Simulation summary

According to r²SCAN+rVV10, CsCl-type ZnTe has a net magnetic moment μ of 0.00 μB per atom.
According to r²SCAN, Cs₂PbGeBr₆ (#11) has an average volume per atom of 39.5 Å³ per atom.